Computed values

(001)-oriented monoclinic Mo2V6Nb surface in C2/m, monoclinic, 8.7 Å thick layer | HISS | theoretical E_gap 0.0 eV
tetragonal InAu5 in P4/mmm, tetragonal, Ag substitutional on Au (Ag_Au) (next to 9 Au and 1 In), on 1 of 20 sublattice sites | r2SCAN | density of states within about 0.4 eV of the Fermi energy 0.316 states/eV per atom
(110)-oriented tetragonal AuPd2Hf surface in P4/mmm, tetragonal, 9.7 Å thick layer | MACE-MPA-0 (machine-learned potential) | surface formation energy 1.1 J/m2
orthorhombic BiZn2SbN4 in Pmn2_1, orthorhombic | mBJ | electron band mass 0.66 m0